According to optB88-vdW, a hafnium-on-niobium substitution in 2H-NbSe2 (1 in 8) (remark: doubtful: the cells may differ in a second way, such as a distortion that only some of them made, so their differences needn't come from the stated change) has a DOS near E_F (about ±0.4 eV) of 0.658 states/eV per atom.
According to mBEEF, CuInGa4O8 in F-43m has a DOS near E_F (about ±0.4 eV) of 0.475 states/eV per atom, a spin polarization near E_F of -12.40 % and a maximum site-projected spin moment of 0.076 Bohr magnetons.